DFT results

DD-PBE0 on HSE06 geometries run on alpha-Al2O3 (R-3c), Ga on Al's site next to interstitial O, charge +1, spin 1/2, about C1 symmetry, nucleus: O with 3 Al at 1.87 to 1.99 Å and 1 Ga at 1.90 Å, 2.36 Å from the atom with the most spin finished: Fermi contact hyperfine coupling a_iso of ¹⁷O = -8.04 MHz, ¹⁷O dipolar hyperfine coupling T (A∥ = a_iso + 2T) = -5.53 MHz, oxygen-17 quadrupole coupling constant (QCC) = -2.75 MHz, integrated spin magnetization in the atom's Voronoi volume = 0.028 electrons
r²SCAN on HSE06 geometries run on monoclinic ZrO2 (P21/c), Nb on Zr's site next to a vacancy of O, charge 0, spin 1/2, on the O site with 4 Zr at a mean 2.21 Å, about C1 symmetry, nucleus: O with 1 Nb at 2.17 Å and 3 Zr at 2.19 to 2.22 Å, 2.17 Å from the atom with the most spin (remark: in a test radical the isotropic part was over 25% off the all-electron value) finished: Fermi contact hyperfine coupling a_iso of ¹⁷O = -0.71 MHz, ¹⁷O dipolar hyperfine coupling T (A∥ = a_iso + 2T) = -2.68 MHz
HSE06 hybrid DFT run on ordered Hf0.5Zr0.5O2 (No. 7), Pt_Hf center, polar orthorhombic phase, Hf and Zr in alternate (001) planes, charge -3, spin 1/2, about C1 symmetry, nucleus: O with 1 Hf at 1.99 Å, 1 Zr at 2.07 Å and 1 Pt at 2.26 Å, 2.26 Å from the atom with the most spin (remark: this charge is never the stable one) finished: Fermi contact hyperfine coupling a_iso of ¹⁷O = -94.8 MHz, ¹⁷O dipolar hyperfine coupling T (A∥ = a_iso + 2T) = -21.1 MHz, oxygen-17 quadrupole coupling constant (QCC) = -3.58 MHz, η_EFG = 0.42, integrated spin magnetization in the atom's Voronoi volume = 0.132 electrons, integrated s spin density inside the atomic PAW sphere = 0.011 electrons
r²SCAN on HSE06 geometries run on monoclinic HfO2, (Sn_Hf–C_O) defect complex, charge +1, spin 1/2, on the O site with 3 Hf at a mean 2.08 Å, about C1 symmetry, nucleus: O with 3 Hf at 2.10 to 2.16 Å, 2.72 Å from the atom with the most spin (remark: this charge is never the stable one; in a test radical the isotropic part was over 25% off the all-electron value) finished: Fermi contact hyperfine coupling a_iso of ¹⁷O = -14.4 MHz, ¹⁷O dipolar hyperfine coupling T (A∥ = a_iso + 2T) = -5.78 MHz